Within binary-encounter-Bethe (BEB) theory on G0W0 levels//ωB97X-D3(BJ), gaseous In(OiPr) (name: isopropoxoindium) (remark: not checked against measurements) is found to have an electron energy at the peak of the ionization cross section of 76 eV.
gaseous AlBr3(PMe3) (name: tribromo(trimethylphosphine)aluminium) was studied in binary-encounter-Bethe (BEB) theory on G0W0 levels//ωB97X-D3(BJ) (remark: not checked against measurements), where its electron energy at the peak of the ionization cross section equals 62 eV.
gaseous SePhCl (name: chloro(phenyl)selenium) was studied in binary-encounter-Bethe (BEB) theory on G0W0 levels//ωB97X-D3(BJ) (remark: not checked against measurements), where its electron energy at the peak of the ionization cross section equals 68 eV.
gaseous CHCl2Br (name: bromodichloromethane) was studied in binary-encounter-Bethe (BEB) theory on G0W0 levels//ωB97X-D3(BJ) (remark: not checked against measurements), where its electron energy at the peak of the ionization cross section equals 68 eV.
Within binary-encounter-Bethe (BEB) theory on G0W0 levels//ωB97X-D3(BJ), gaseous BBr3(CO) (name: tribromo(carbonyl)boron) (remark: not checked against measurements) is found to have an electron energy at the peak of the ionization cross section of 65 eV.
gaseous Ga(O)Me (name: methyloxogallium) was studied in binary-encounter-Bethe (BEB) theory on G0W0 levels//ωB97X-D3(BJ) (remark: not checked against measurements), where its electron energy at the peak of the ionization cross section equals 81 eV.
Within binary-encounter-Bethe (BEB) theory on G0W0 levels//ωB97X-D3(BJ), gaseous (CF3CO)2O (name: trifluoroacetic anhydride) (remark: not checked against measurements) is found to have an electron energy at the peak of the ionization cross section of 114 eV.
gaseous AlH(NH2) (name: amidohydridoaluminium) was studied in binary-encounter-Bethe (BEB) theory on G0W0 levels//ωB97X-D3(BJ) (remark: not checked against measurements), where its electron energy at the peak of the ionization cross section equals 60 eV.
Within binary-encounter-Bethe (BEB) theory on G0W0 levels//ωB97X-D3(BJ), gaseous GeHFCl (name: chlorofluorogermyl radical) (remark: not checked against measurements) is found to have an electron energy at the peak of the ionization cross section of 76 eV.
Within binary-encounter-Bethe (BEB) theory on G0W0 levels//ωB97X-D3(BJ), gaseous MeNHNH2 (name: methylhydrazine) (remark: not checked against measurements) is found to have an electron energy at the peak of the ionization cross section of 78 eV.
Within binary-encounter-Bethe (BEB) theory on G0W0 levels//ωB97X-D3(BJ), gaseous ZnEt2(AsH3) (name: (arsine)diethylzinc) (remark: not checked against measurements) is found to have an electron energy at the peak of the ionization cross section of 71 eV.
gaseous SiCl2(OiPr) (name: dichloro(isopropoxo)silicon) was studied in binary-encounter-Bethe (BEB) theory on G0W0 levels//ωB97X-D3(BJ) (remark: not checked against measurements), where its electron energy at the peak of the ionization cross section equals 73 eV.
Within binary-encounter-Bethe (BEB) theory on G0W0 levels//ωB97X-D3(BJ), gaseous B(OEt)2 (name: diethoxoboron) (remark: not checked against measurements) is found to have an electron energy at the peak of the ionization cross section of 79 eV.
Within binary-encounter-Bethe (BEB) theory on G0W0 levels//ωB97X-D3(BJ), gaseous InCl2(AsH3) (name: (arsine)dichloroindium) (remark: not checked against measurements) is found to have an electron energy at the peak of the ionization cross section of 65 eV.
gaseous CH3CO (name: acetyl radical) was studied in binary-encounter-Bethe (BEB) theory on G0W0 levels//ωB97X-D3(BJ) (remark: not checked against measurements), where its electron energy at the peak of the ionization cross section equals 84 eV.
gaseous GaCl2(NiPr2) (name: dichloro(diisopropylamido)gallium) was studied in binary-encounter-Bethe (BEB) theory on Hartree-Fock orbitals with an ωB97M-V threshold (remark: not checked against measurements), where its electron energy at the peak of the ionization cross section equals 76 eV.
gaseous ZnCl(NEtMe) (name: chloro(ethylmethylamido)zinc) was studied in binary-encounter-Bethe (BEB) theory on G0W0 levels//ωB97X-D3(BJ) (remark: not checked against measurements), where its electron energy at the peak of the ionization cross section equals 78 eV.
gaseous In(hfac) (name: (hexafluoroacetylacetonato)indium) was studied in binary-encounter-Bethe (BEB) theory on G0W0 levels//ωB97X-D3(BJ) (remark: not checked against measurements), where its electron energy at the peak of the ionization cross section equals 102 eV.